{"formula": "Cd₂SeSn₂Te₃", "sg": "C2/m", "xc": "PET-MAD-S 1.6 (machine-learned potential)", "bulk modulus [GPa]": 45}
{"formula": "AlAs₂In₅P₄", "sg": "P1", "case": "+0.5% (010) biaxial strain", "xc": "HSE06 hybrid DFT", "lattice constant a [Å]": 7.231, "lattice constant b [Å]": 7.197, "lattice constant c [Å]": 8.034, "density [g/cm³]": 4.709, "mean distance to the nearest neighbour [Å]": 2.493, "shortest distance from As to its first shell of neighbours [Å]": 2.472}